Calculated properties

- hydrogenated amorphous silicon carbonitride (SiCN:H) with 39% H (modelled as Si36N22C28H54), reaction Si-C + H2O → Si-OH + H-C of one molecule with one Si-C bond, at one 1.89 Å bond picked as typical, with the attacked Si bonded to 3 N and 1 C, and the leaving C to 2 H and 2 Si at angles of 107°, 110° and 115° to the bond, with the molecule beside it, before it reacts: r2SCAN+rVV10 (remark: the glass is a bond-switching model) Bader charge of the attacked Si 3.00 e, Bader charge of the leaving C -1.45 e, Bader charge of the molecule's O -1.27 e, Bader charge of the transferred H 0.61 e